DFT results

At the DFT (LDA) level, cubic BrNaO6Ra2 in Fm-3m, #225 (remark: doubtful) shows an ε∞ (isotropic average) of 4.111 and a mean long-wavelength refractive index of 2.028.
According to EAM (force field), monoclinic NiPd3Ag intermetallic in C2/c, #15 has a bulk modulus of 168 GPa.
According to PBEsol+D3(BJ), rock-salt CaO in Fm-3m has a formation enthalpy of -3.32 eV/atom. In the lab, it shows a formation enthalpy of -635.09 kJ/mol, or -3.2911 eV/atom (lime, 298 K, calorimetry).
At the DFT (r2SCAN) level, NbPt in Amm2 (+0.5% uniaxial strain along [001]) shows a density of states N(E) averaged over approximately EF ± 0.2 eV of 0.854 states/eV per atom.
At the DFT (PBEsol) level, monoclinic barium niobium oxide (Ba2Nb2O7) in C2/m, #12 (uniaxial strain ε = -3% along [010]) shows a static εr of 8.5.
According to DFT (PBEsol), CaC2N2Se2 in C2/c (+3.6% uniaxial strain along [010], other dimensions held) (remark: without LO-TO splitting) has a top zone-centre optical mode of 2015 cm⁻¹.
At the DFT (r2SCAN) level, Cs2Cu2SSe in Amm2 shows a computed band gap Eg of 1.79 eV.
At the DFT (PBEsol) level, rhombohedral beryllium zinc selenide (Be2Zn3Se5) in R3m, #160 shows a formation enthalpy of -0.68 eV/atom.
At the hybrid DFT (HSE06) level, orthorhombic Al2As2GaP in Immm, #71 shows a bulk modulus of 95 GPa.
According to MS-B86bl, tetragonal molybdenum iron silicide (MoFe3Si2) in P4/mmm, #123 (uniaxial strain ε = +0.8% along [001]) has a density of states N(E) averaged over approximately EF ± 0.2 eV of 0.429 states/eV per atom, a total energy per atom referenced to zero strain of 0.816 meV/atom and a uniaxial tensile stress (negative in compression) of 2.882 GPa.
According to hybrid DFT (HSE06), rhombohedral B2Na2O6Zr in R-3m, #166 has a computed band gap Eg of 5.15 eV.
According to hybrid DFT (HSE06), orthorhombic Ta3Nb5Pt2 intermetallic in Amm2, #38 has a formation enthalpy of -0.28 eV/atom.